Simulation summary

* Zn₄Se₃Te (space group Cm), +2% axial strain in the [010] direction: PET-OMAD-S (machine-learned potential) strain energy Es 2.179 meV atom⁻¹, uniaxial stress (+ tensile, − compressive) 1.440 GPa
* Hg₅Se₂Te₃ (space group C2), -3% isotropic strain within the (001) plane: SevenNet-0 (machine-learned potential) strain energy Es 5.934 meV atom⁻¹, avg. in-plane stress (+ = tension) -0.914 GPa